Calculated properties

crystal  symmetry  functional  calculated E_g^dir [eV]  harmonic mean of the directional hole effective masses [m_e]
GaInSeTe  #160  HSE06+D3(BJ)  0.625  0.177